DFT results

compound; symmetry; method; remark; formation energy per atom [eV/atom]
Ti2Pt6CuAg3; Cm, monoclinic; rVV10; doubtful: it includes the strain energy of another functional's geometry; -0.39